Simulation summary

Formula & Symmetry & Method & Unscreened free-electron (Drude) plasma energy [eV] & Lowest plasmon energy ħω_pl [eV] & Transparency window width above the plasmon energy [eV] & α$_s$ (opaque sample) [%] & Fraction of daylight transmitted by a 10-nm-thick film [%] & Spectral width of the indefinite-permittivity range [eV] \\
\hline
Y5Bi4Te & I4/m & r2SCAN+rVV10 & 3.15 & 0.80 & 0.05 & 61 & 33 & 0.00 \\